DFT results

At the PBE level, monoclinic GaN$_3$Sc$_2$ (C2/m, #12) (uniaxial [100] strain of -1%) shows a cell parameter a of 16.02 Å, a cell length b of 3.142 Å, a c-axis lattice parameter of 5.472 Å, a density of 5.102 g/cm3, a mean nearest-neighbor separation of 2.180 Å and a shortest Ga–neighbor distance in the first coordination shell of 2.131 Å.

According to r2SCAN, orthorhombic Ag$_2$AuBi$_2$ (Cmce, #64) (-1.2% equibiaxial strain in (100)) has a distance from Ag to its farthest first-shell neighbor of 3.039 Å and a relative change in the (100) interplanar spacing of 1.275 %.